Simulation summary

With PBE, we obtain for the (110) surface of SnGe (space group F-43m) (8.8 Å film, hydrogen-capped) a slab thickness between the outermost non-H nuclei of 6.484 Å and a smallest separation between two non-hydrogen atoms of 2.661 Å. With PBEsol, we obtain for hexagonal-diamond Ge(101̄0) surface (space group P6₃/mmc, No. 194) (d_slab = 13.9 Å, hydrogen termination) a slab thickness between the outermost non-H nuclei of 11.45 Å and a smallest separation between two non-hydrogen atoms of 2.445 Å. With PBEsol, we obtain for the (11-20) surface of SiGe (space group R-3m) (3.9 Å film, hydrogen-capped) a slab thickness between the outermost non-H nuclei of 1.962 Å and a smallest separation between two non-hydrogen atoms of 2.344 Å. With PBE, we obtain for 2H-SiC(101̄0) surface (d_slab = 8.0 Å, hydrogen termination) a slab thickness between the outermost non-H nuclei of 6.199 Å and a smallest separation between two non-hydrogen atoms of 1.881 Å. With PBEsol, we obtain for monoclinic ordered Ge₀.₂₅Si₀.₇₅(001) surface (space group P2/m, No. 10) (d_slab = 6.7 Å, hydrogen termination) a slab thickness between the outermost non-H nuclei of 4.385 Å and a smallest separation between two non-hydrogen atoms of 2.335 Å. Calculations on the (110) surface of Si (space group Ia-3) (14.1 Å film, hydrogen-capped) with PBE yield a slab thickness between the outermost non-H nuclei of 13.88 Å and a smallest separation between two non-hydrogen atoms of 2.317 Å. With PBEsol, we obtain for orthorhombic SnSi₂Ge₃(010) surface (space group Imm2, No. 44) (d_slab = 6.1 Å, hydrogen termination) a slab thickness between the outermost non-H nuclei of 4.219 Å and a smallest separation between two non-hydrogen atoms of 2.376 Å.